## BiRuSc₂O₆ in #146, at p = 5 GPa
DFT-PBEsol results
magnetization M: 0.10 μ_B/atom

## ScYBiAlO₆ in #146
r2SCAN0 results
calculated Eg: 4.63 eV